At the MACE-MPA-0 (machine-learned potential) level, CdB₂ZrO₆ (R-3, No. 148) (-1% isotropic strain within the (0001) plane) shows an energy relative to the unstrained cell of 1.834 meV/atom and a mean in-plane stress, positive in tension of -2.577 GPa.
According to GGA-PBEsol, K2TiF6 (P-3m1) (+3% shear strain between [11-20] and [1-100]) has an energy relative to the unstrained cell of 0.762 meV/atom and a shear stress of 0.540 GPa.
At the PET-OMat-S (machine-learned potential) level, ordered Sc₀.₇₅In₀.₂₅N (R-3m, No. 166) (ε = +2.4% along [0001], all other strain components zero) shows an energy relative to the unstrained cell of 7.656 meV/atom and a uniaxial stress, positive in tension of 8.544 GPa.
At the PET-MAD-S 1.6 (machine-learned potential) level, Zr3Cu4Ge2 (P-62m) (+2% uniaxial strain along [1-100]) shows an energy relative to the unstrained cell of 2.650 meV/atom and a uniaxial stress, positive in tension of 2.714 GPa.
According to GGA-PBEsol, B2 CsBr (-2.4% isotropic strain within the (110) plane) has an energy relative to the unstrained cell of 5.016 meV/atom and a mean in-plane stress, positive in tension of -0.905 GPa.
According to BKS (force field), low cristobalite (SiO₂) ([110], [001] shear strain component = +1.12%) has an energy relative to the unstrained cell of 0.368 meV/atom and a shear stress of 0.802 GPa.
At the PET-OMat-S (machine-learned potential) level, Ta6AsP5 (P-62m) (+3% uniaxial strain along [0001]) shows an energy relative to the unstrained cell of 10.88 meV/atom and a uniaxial stress, positive in tension of 7.503 GPa.
According to GGA-PBEsol, GeSiO4 (C2) (-1% biaxial strain in the (001) plane) has an energy relative to the unstrained cell of 0.620 meV/atom and a mean in-plane stress, positive in tension of -0.674 GPa.
At the PW91 level, an atomically thin sheet of VS₂ (-1.2% in-plane biaxial strain) shows an energy relative to the unstrained cell of 3.222 meV/atom and a mean in-plane stress, positive in tension of -1.389 N/m.
At the SevenNet-l3i5 (machine-learned potential) level, CaF₂ (Fm-3m, No. 225) ([001], [110] shear strain component = +6.75%) shows an energy relative to the unstrained cell of 5.620 meV/atom and a shear stress of 1.906 GPa.
According to DFT-LDA, ordered GeS₀.₂₅Se₀.₇₅ (Pm, No. 6) (+2.4% [100] uniaxial strain) has an energy relative to the unstrained cell of 0.902 meV/atom and a uniaxial stress, positive in tension of 0.668 GPa.
According to TPSS, Mo₂WSi₆ (C222, No. 21) (+0.8% [010] uniaxial strain) has an energy relative to the unstrained cell of 1.031 meV/atom and a uniaxial stress, positive in tension of 3.137 GPa.
At the MACE-MPA-0 (machine-learned potential) level, AlCo₂Ir (Immm, No. 71) (-1.5% [100] uniaxial strain) shows an energy relative to the unstrained cell of 1.344 meV/atom and a uniaxial stress, positive in tension of -2.369 GPa.
According to SevenNet-0 (machine-learned potential), In3Cu5O4 (Cm) (-3% biaxial strain in the (010) plane) has an energy relative to the unstrained cell of 3.546 meV/atom and a mean in-plane stress, positive in tension of -1.092 GPa.
At the DFT-LDA level, ordered CdS₀.₂₅Se₀.₅Te₀.₂₅ (Pm, No. 6) (ε_biax = +2% in the (001) plane, all other strains zero) shows an energy relative to the unstrained cell of 8.187 meV/atom and a mean in-plane stress, positive in tension of 2.228 GPa.
According to MACE-MPA-0 (machine-learned potential), Mn₃CoLi₂O₈ (R-3m, No. 166) (ε = +3% along [11-20], all other strain components zero) has an energy relative to the unstrained cell of 4.577 meV/atom and a uniaxial stress, positive in tension of 5.074 GPa.
At the GGA-PBEsol level, ordered Sn₀.₁₂₅Si₀.₃₇₅Ge₀.₅ (P-43m, No. 215) (+1% isotropic strain within the (001) plane) shows an energy relative to the unstrained cell of 1.702 meV/atom and a mean in-plane stress, positive in tension of 1.241 GPa.
According to GGA-PBEsol, SnSi₂O₆ (C222, No. 21) (-1.2% [010] uniaxial strain) has an energy relative to the unstrained cell of 0.423 meV/atom and a uniaxial stress, positive in tension of -0.544 GPa.
According to PET-OMat-S (machine-learned potential), an atomically thin sheet of VHfSe₂Te₂ (uniaxial ε = -1% along the shortest lattice translation) has an energy relative to the unstrained cell of 0.545 meV/atom and a uniaxial stress, positive in tension of -0.449 N/m.
At the r²SCAN level, HfWO5 (Pmm2) (-1% biaxial strain in the (001) plane) shows an energy relative to the unstrained cell of 4.579 meV/atom and a mean in-plane stress, positive in tension of -4.923 GPa.
According to MACE-MPA-0 (machine-learned potential), sinoite (Si₂N₂O) (+1.2% isotropic strain within the (010) plane) has an energy relative to the unstrained cell of 3.755 meV/atom and a mean in-plane stress, positive in tension of 4.115 GPa.
According to PBE+D3(BJ), WMoSe4 (P-6m2) (-1.2% biaxial strain in the (0001) plane) has an energy relative to the unstrained cell of 4.300 meV/atom and a mean in-plane stress, positive in tension of -2.851 GPa.
According to GGA-PBE, MgGeN₂ (P3m1, No. 156) (+1% isotropic strain within the (0001) plane) has an energy relative to the unstrained cell of 1.933 meV/atom and a mean in-plane stress, positive in tension of 2.849 GPa.
According to GGA-PBEsol, CuAu₇ (C2/m, No. 12) (+2% isotropic strain within the (100) plane) (remark: doubtful) has an energy relative to the unstrained cell of 6.693 meV/atom.
According to GGA-PBEsol, SiC₃ (R3m, No. 160) (-0.75% isotropic strain within the (0001) plane) has an energy relative to the unstrained cell of 1.984 meV/atom and a mean in-plane stress, positive in tension of -5.216 GPa.
At the GGA-PBE level, ordered In₀.₅Al₀.₅P₀.₅Sb₀.₅ (Pmm2, No. 25) (+2% isotropic strain within the (001) plane) shows an energy relative to the unstrained cell of 5.252 meV/atom and a mean in-plane stress, positive in tension of 1.573 GPa.
At the MACE-MPA-0+D3(BJ) (machine-learned potential) level, SiCl₃ (C2/m, No. 12) ([010], [100] shear strain component = +4.5%) shows an energy relative to the unstrained cell of 0.885 meV/atom and a shear stress of 0.188 GPa.
At the PET-OMat-S+D3(BJ) (machine-learned potential) level, cubic MnRb₂F₆ (-0.8% isotropic strain within the (111) plane) shows an energy relative to the unstrained cell of 0.239 meV/atom and a mean in-plane stress, positive in tension of -0.266 GPa.
At the GGA-PBEsol level, an atomically thin sheet of MoS₂ (+1.6% in-plane biaxial strain) shows an energy relative to the unstrained cell of 7.254 meV/atom and a mean in-plane stress, positive in tension of 2.628 N/m.
According to MACE-MPA-0+D3(BJ) (machine-learned potential), HgCs₂F₄ (I4/mmm, No. 139) (+1.5% isotropic strain within the (001) plane) has an energy relative to the unstrained cell of 1.681 meV/atom and a mean in-plane stress, positive in tension of 0.770 GPa.
At the LAK level, ordered Ta₀.₅Nb₀.₅P (Imm2, No. 44) ([010], [001] shear strain component = +4.5%) shows an energy relative to the unstrained cell of 10.84 meV/atom and a shear stress of 4.955 GPa.
At the PET-MAD-S 1.6 (machine-learned potential) level, Cs2SiF6 (Fm-3m) (+1% uniaxial strain along [111]) shows an energy relative to the unstrained cell of 0.109 meV/atom and a uniaxial stress, positive in tension of 0.194 GPa.